Calculated properties

| crystal | space group | system | functional | remark | result |
|---|---|---|---|---|---|
| TiPI | P3m1, No. 156 | S(P) defect, 1 in every 9 substituted | PBE+D3(BJ) | - | net spin moment of the cell 1 μB; largest spin moment on one atom 0.143 μB |
| ScAl3O6 | R3 | neutral Sc vacancy, 40-atom cell | GGA-PBEsol | - | net spin moment of the cell 3 μB; largest spin moment on one atom 0.284 μB |
| ZrTiO4 | Pmma | neutral O interstitial, 48-atom cell | r2SCAN+D3(BJ) | - | net spin moment of the cell 2 μB; largest spin moment on one atom 1.167 μB |
| rhombohedral CrCl3 | R-3 | Mn substituting for Cr, 1 in 8 | rVV10 | - | net spin moment of the cell 1 μB |
| orthorhombic MgSiN2 | - | V(Mg)⁰ defect, supercell of 32 atoms | r2SCAN meta-GGA | - | net spin moment of the cell 2 μB; largest spin moment on one atom 0.380 μB |
| Sr2ZnN2 | I4/mmm | Sc substituting for Sr, 1 in 10 | mBJ | doubtful | net spin moment of the cell 0.001 μB; largest spin moment on one atom 0.001 μB |
| Lu2TaNbO8 | P2, No. 3 | N(O) defect (site 1 of 4), 1 in every 16 substituted | r2SCAN meta-GGA | - | net spin moment of the cell 1 μB; largest spin moment on one atom 0.535 μB |
| InAs | P3m1, No. 156 | Fe(In) defect, 1 in every 18 substituted | r2SCAN+rVV10 | - | net spin moment of the cell 5 μB; largest spin moment on one atom 3.464 μB |
| SrCu2S2 | I4/mmm | neutral H interstitial, 45-atom cell | r2SCAN meta-GGA | - | net spin moment of the cell 1 μB; largest spin moment on one atom 0.170 μB |
| cubic BaSnO3 | - | Nb(Sn) defect, 1 in every 8 substituted | GGA-PBE | doubtful | net spin moment of the cell 0.000 μB; largest spin moment on one atom 0.000 μB |
| LiAsF6 | R-3, No. 148 | Sn(As) defect, 1 in every 4 substituted | GGA-PBE | - | net spin moment of the cell 1 μB; largest spin moment on one atom 0.109 μB |
| β-MgCl2 | P-3m1 | Au substituting for Mg, 1 in 9 | DFT-LDA | - | net spin moment of the cell 0.997 μB; largest spin moment on one atom 0.403 μB |